Hf₃Ru₄Zn in No. 166 | HISS | theoretical VBM–CBM gap 0.00 eV
NbNi₂Si₂ in No. 139 | RPA@r2SCAN | formation energy per atom -0.50 eV per atom
FrKMnF₅ in No. 47, +5.4% [001]/[100] shear strain | DFT-PBEsol (remark: doubtful) | electron band mass 8.61 mₑ
Rh5AgP in P4/mmm | PET-OMat-S (machine-learned potential) | average volume per atom 14.6 A^3/atom
Nb₄Mo₃Ni₂ in No. 164, uniaxial [11̄00] strain of -2.25% | HISS | average volume per atom 15.4 A^3/atom
MnIr₃Pd in No. 44, lattice fixed to that of MnCo₃Pd | DFT-PBEsol | average nearest-neighbor distance 2.464 Å | mean bond length between the Ir site and its 12 nearest neighbours 2.517 Å
ZrTl₂Ga in No. 139 | DFT-r2SCAN | formation energy per atom -0.07 eV per atom
ZrTi₂MoN₄ in No. 160, (0001) in-plane biaxial strain of -1% | DFT-r2SCAN | theoretical VBM–CBM gap 0.00 eV
YAuPb in P63/mmc | DFT (LDA) | mean density of states in a window of roughly ±0.2 eV centred on EF 0.604 states/eV per atom
AgSc2CSn in P4/mmm | MACE-MPA-0 (machine-learned potential) | Hill-averaged shear modulus GH 65.47 GPa | Young's modulus (Voigt–Reuss–Hill average) 161.1 GPa | C11 194.9 GPa | C12 60.06 GPa | C13 50.47 GPa | C33 185.0 GPa
body-centered cubic Nb, -3% [001] uniaxial strain, lateral dimensions fixed | rev-vdW-DF2 | theoretical VBM–CBM gap 0.00 eV [measured: unstrained Nb (Im-3m): band gap = 0 eV (a metal, no gap)]
Cd₂ZnS₂Te in No. 156, +1.5% [11̄00] uniaxial strain, lateral dimensions fixed | HSE12s | theoretical VBM–CBM gap 0.56 eV